compound	symmetry	case	theory	remark	result
La3RhSe2	-	(001) surface slab, about 9 Å thick (on the ordered crystal's own axes), with S for the outermost Se	BEEF-vdW	-	electronic density of states near the Fermi level (within about 0.2 eV) 1.127 states/eV per atom
PdPt5Cu4	P2/m	-	HISS	-	mixing enthalpy with respect to R-3m Pt3Cu2 and R-3m Pd3Cu2 -17.77 meV atom⁻¹
Ti3Rh3Pt3Cu2Pd	P-1	-	HSE	-	E_form -0.83 eV per atom
CeNi2Si2	I4/mmm	neutral Ce_Ni center, 25-atom cell	r²SCAN	-	electronic density of states near the Fermi level (within about 0.4 eV) 1.224 states/eV per atom
SnGeSi10	P3m1	As substituting for Si (site 9 of 10), 1 in 40	r2SCAN+SOC	-	ΔE_sub 0.53 eV
AgSbS2	Pnma	(100) facet, 15.4 Å film	HISS	-	electron affinity χ 4.58 eV
Sc2CuGa2	C2/m	(010) surface, 6.2 Å film	HSE	-	electronic density of states near the Fermi level (within about 0.2 eV) 0.782 states/eV per atom
Ca2H3Br	P-3m1	neutral Va_Ca center, 54-atom cell	HSE	doubtful: the cell, or its vacuum, may be too small for this result	maximum atomic displacement in the host lattice 1.141 Å
Li3WO3F3	R3	-	GGA-PBEsol	-	average volume per atom 10.3 Å3/atom
K2Li2ZrTe4	C2	Sb_Zr center, 1 in 4	r2SCAN+rVV10	doubtful: it includes the strain energy of another functional's geometry	ΔE_sub 3.51 eV
Rb3O4F	I4/mmm	(110) facet, 11.4 Å film	HSE	doubtful: it includes the strain energy of another functional's geometry	surface formation energy -0.06 J m-2
pilsenite (Bi4Te3)	-	Cd_Bi center (3-fold site), 1 in 16	r²SCAN	-	ΔE_sub 1.03 eV
ordered Ge0.375Si0.625	I-42m	Ga_Ge center (site 1 of 2), 1 in 12	DFT-LDA	doubtful: it includes the strain energy of another functional's geometry	ΔE_sub 0.54 eV
Zr3CuAl3Si2	P31m	In_Al center, 1 in 9	PET-OMat-S (machine-learned potential)	-	ΔE_sub 1.04 eV
Sc3Rh2	P-3m1	-	GGA-PBEsol	-	E_form -0.73 eV per atom
laitakarite (Bi4Se3)	-	Cr_Bi center (6-fold site), 1 in 16	GGA-PBEsol	doubtful: the moment doesn't fit the electron count, so bands are partly filled on this k-mesh	total spin magnetic moment of the cell 3.444 μB; largest local spin magnetic moment μ_spin 3.770 μB
K3H2F	Immm	(100) facet, 3.9 Å film	DFT-LDA	-	ionization potential 3.48 eV
MgSc6Cu5	Cmmm	-	HSE	-	calculated VBM–CBM gap 0.00 eV
ordered MnAl0.5Ga0.5Ge	Imma	-	HSE	doubtful	mixing enthalpy with respect to P4/nmm MnGaGe and P4/nmm MnAlGe 3.098 meV atom⁻¹
Bi3InS6	P21/m	(010) surface, 6.0 Å film	r²SCAN	-	electron affinity χ 4.28 eV
Ta5Pt	C2/m	(110) facet, 12.7 Å film	r2SCAN+SOC	-	calculated VBM–CBM gap 0.00 eV
Au2GeBi2	P-1	(100) facet, 7.9 Å film	DFT-LDA	-	vacuum work function 4.25 eV
rock-salt SrS	Fm-3m	(110) surface, 6.3 Å film	GGA-PBEsol	-	ionization potential 3.77 eV
Ti2NbPd8	C2/m	(001) facet, 12.0 Å film	GGA-PBEsol	-	calculated VBM–CBM gap 0.00 eV